Simulation summary

At the DFT-PBEsol level, Al4FeTi3 in P4/mmm (in the unit cell of Mn3FeAl4) shows a lowest optical phonon at the zone centre (negative if imaginary) of 149.6 cm⁻¹.
At the MACE-MPA-0 (machine-learned potential) level, In3AlN3As in Cm shows a lowest optical phonon at the zone centre (negative if imaginary) of 60.32 cm⁻¹.
At the hybrid DFT (HSE06) level, Pt5Ta in C2/m shows a lowest optical phonon at the zone centre (negative if imaginary) of 101.5 cm⁻¹.
In the lab, ZnO (2H, P63mc) shows an electronic permittivity of 3.72. In the lab, ZnO (hexagonal, P63mc) shows a refractive index of 2.02 (anisotropic). At the LDA+U level, ZnO in P42/mnm shows a lowest optical phonon at the zone centre (negative if imaginary) of 49.87 cm⁻¹, a mean electronic relative permittivity of 4.042 and a long-wavelength refractive index (mean over directions) of 2.010.
At the PET-OMat-S (machine-learned potential) level, ZnV3 in P4/mmm shows a lowest optical phonon at the zone centre (negative if imaginary) of 169.0 cm⁻¹.
According to DFT-PBEsol, Pt2FeCo in I-4m2 (remark: not the ground state) has a lowest optical phonon at the zone centre (negative if imaginary) of 145.3 cm⁻¹.
At the PET-OMat-S (machine-learned potential) level, Ga3IrCa in I4mm shows a lowest optical phonon at the zone centre (negative if imaginary) of 69.61 cm⁻¹.
According to PET-OMAD-S (machine-learned potential), AlTe (aluminum monotelluride) in Fm-3m (-1.5% strain applied along the [001] axis) has a lowest optical phonon at the zone centre (negative if imaginary) of 150.3 cm⁻¹.